NiRh₂Ti (space group P4/mmm, No. 123), neutral vacancy on the Ni sublattice (V_Ni), 32-atom simulation cell by HSE06 => mean density of states in a window of roughly ±0.4 eV centred on EF 0.650 states/eV per atom
Bi₂MnZr₆ (space group P6̄2m, No. 189) by WC => mean density of states in a window of roughly ±0.4 eV centred on EF 0.956 states/eV per atom, spin polarisation of the electronic states near the Fermi level -0.08 %, largest on-site spin moment 0.777 μ_B
Ba₃CaPd (space group R3̄m, No. 166), La incorporated on the Ca sublattice (La_Ca), 1 in every 7 substituted by PBEsol (remark: doubtful: two programs disagree under PBEsol) => mean density of states in a window of roughly ±0.4 eV centred on EF 1.107 states/eV per atom
Al₂Cu₃Pt₂ (space group R3m, No. 160), neutral vacancy on the Al sublattice (V_Al) (next to 6 Al and 6 Cu), 28-atom simulation cell by r2SCAN => mean density of states in a window of roughly ±0.4 eV centred on EF 0.391 states/eV per atom
Co₄CuTa (space group F4̄3m, No. 216), Fe incorporated on the Cu sublattice (Fe_Cu), 1 in every 4 substituted by LDA => mean density of states in a window of roughly ±0.4 eV centred on EF 1.382 states/eV per atom, spin polarisation of the electronic states near the Fermi level -43.23 %, total spin moment per cell 13.45 μ_B, largest on-site spin moment 2.680 μ_B
LaRh₆SbSi₃ (space group P6̄m2, No. 187), neutral vacancy on the Si sublattice (V_Si), 33-atom simulation cell by r2SCAN => mean density of states in a window of roughly ±0.4 eV centred on EF 0.414 states/eV per atom
Mo₃TaW₄ (space group Pmmm, No. 47), neutral vacancy on the W sublattice (V_W) (next to 4 Mo and 4 Ta), 32-atom simulation cell by SOGGA => mean density of states in a window of roughly ±0.4 eV centred on EF 0.523 states/eV per atom
B₂Cr₅Ge (space group I4/mcm, No. 140) by mBEEF => mean density of states in a window of roughly ±0.4 eV centred on EF 0.946 states/eV per atom
Ga₁₂PdY₄ (space group Im3̄m, No. 229) by HSE06 => mean density of states in a window of roughly ±0.4 eV centred on EF 0.218 states/eV per atom
AlAs₃In₅Sb₃ (space group Amm2, No. 38), Se incorporated on the As sublattice (Se_As) (next to 6 In), 1 in every 12 substituted by PBEsol => mean density of states in a window of roughly ±0.4 eV centred on EF 0.367 states/eV per atom
Ca₂Ir₃V (space group P6₃/mmc, No. 194), neutral vacancy on the vanadium sublattice (v_V), 36-atom simulation cell by r2SCAN+SOC => mean density of states in a window of roughly ±0.4 eV centred on EF 0.723 states/eV per atom
B₂Fe₂N₃Y₃ (space group I4/mmm, No. 139) by SCAN+rVV10 => mean density of states in a window of roughly ±0.4 eV centred on EF 0.253 states/eV per atom, spin polarisation of the electronic states near the Fermi level -2.59 %, largest on-site spin moment 1.950 μ_B
Cu₄Ga₆Y (space group P6̄m2, No. 187), Cd incorporated on the Ga sublattice (Cd_Ga) (12-fold site), 1 in every 18 substituted by HSE12s => mean density of states in a window of roughly ±0.4 eV centred on EF 0.273 states/eV per atom
Sr2Au3Ga4Sb (space group C222), Si substituting for Ga (site 2 of 3), 1 in 12 by MS0 (remark: doubtful: the cell isn't fully relaxed) => mean density of states in a window of roughly ±0.4 eV centred on EF 0.344 states/eV per atom
Al₄Au₃Ca₂Mg (space group P4̄m2, No. 115), neutral Mg-on-Al antisite (Mg_Al) (site 2 of 3), 30-atom simulation cell by PBEsol => mean density of states in a window of roughly ±0.4 eV centred on EF 0.505 states/eV per atom
In₇Pd₃ (space group Im3̄m, No. 229), Ga incorporated on the Pd sublattice (Ga_Pd), 1 in every 12 substituted by optPBE-vdW => mean density of states in a window of roughly ±0.4 eV centred on EF 0.255 states/eV per atom
CSn₃Zr₅ (space group P6₃/mcm, No. 193), neutral vacancy on the Zr sublattice (V_Zr) (8-fold site), 36-atom simulation cell by PBEsol (remark: doubtful: the average over energy may be far from the value at the Fermi level itself, and can even change the other way) => mean density of states in a window of roughly ±0.4 eV centred on EF 0.561 states/eV per atom
HfTi4Mo3Si8 (space group Pmm2), In substituting for Si (site 2 of 4), 1 in 16 by r2SCAN => mean density of states in a window of roughly ±0.4 eV centred on EF 0.531 states/eV per atom
Bi₂Sc₃Se (space group C2/m, No. 12), P incorporated on the Se sublattice (P_Se), 1 in every 6 substituted by HISS => mean density of states in a window of roughly ±0.4 eV centred on EF 0.298 states/eV per atom
Nb₅Se₄ (space group I4/m, No. 87) by r2SCAN+SOC (remark: doubtful: the average over energy may be far from the value at the Fermi level itself, and can even change the other way) => mean density of states in a window of roughly ±0.4 eV centred on EF 0.528 states/eV per atom
AgAl₅Ti₄ (space group P4/mmm, No. 123), neutral vacancy on the Ti sublattice (V_Ti) (site 2 of 2), 40-atom simulation cell by LDA => mean density of states in a window of roughly ±0.4 eV centred on EF 0.727 states/eV per atom
La2NiAl4Ge2 (space group I4/mmm) by HSE06 => mean density of states in a window of roughly ±0.4 eV centred on EF 0.346 states/eV per atom
Pd5CuAs (space group P4/mmm) by r2SCAN => mean density of states in a window of roughly ±0.4 eV centred on EF 0.562 states/eV per atom
BaIn₆Pt₄ (space group P6̄m2, No. 187) by HISS => mean density of states in a window of roughly ±0.4 eV centred on EF 0.264 states/eV per atom
Mo3Ir (space group Pm-3n) by r2SCAN+SOC => mean density of states in a window of roughly ±0.4 eV centred on EF 1.035 states/eV per atom
AlCoNbRu (space group P4mm, No. 99), neutral vacancy on the Al sublattice (V_Al) (site 2 of 3), 48-atom simulation cell by r2SCAN (remark: not the ground state) => mean density of states in a window of roughly ±0.4 eV centred on EF 0.522 states/eV per atom, spin polarisation of the electronic states near the Fermi level 26.25 %, largest on-site spin moment 1.716 μ_B
CuEuGa₂ (space group Cmcm, No. 63) by PBEsol => mean density of states in a window of roughly ±0.4 eV centred on EF 1.798 states/eV per atom, spin polarisation of the electronic states near the Fermi level 77.71 %, isotropic shear modulus μ (Hill approximation) 32.04 GPa, modulus of elasticity (Hill average) 82.63 GPa, highest phonon frequency at q = 0 for the cell used in the calculation 219.5 cm⁻¹, largest on-site spin moment 6.735 μ_B
Zr5Sn3S (space group P63/mcm) by r2SCAN+SOC => mean density of states in a window of roughly ±0.4 eV centred on EF 0.463 states/eV per atom
Mg₂Pd₉W (space group P4/mmm, No. 123), Zn incorporated on the Mg sublattice (Zn_Mg), 1 in every 8 substituted by PBEsol => mean density of states in a window of roughly ±0.4 eV centred on EF 0.678 states/eV per atom
Cr2TiW2N5 (space group P3m1), neutral Cr vacancy (site 1 of 2), 40-atom cell by vdW-DF2 (remark: doubtful) => mean density of states in a window of roughly ±0.4 eV centred on EF 0.501 states/eV per atom, spin polarisation of the electronic states near the Fermi level 19.13 %, total spin moment per cell 6.43 μ_B, largest on-site spin moment 1.532 μ_B
NbPt₅V₄ (space group P4/mmm, No. 123) by LDA => mean density of states in a window of roughly ±0.4 eV centred on EF 0.833 states/eV per atom
YCu4P2 (space group P42/mnm) by N12 => mean density of states in a window of roughly ±0.4 eV centred on EF 0.248 states/eV per atom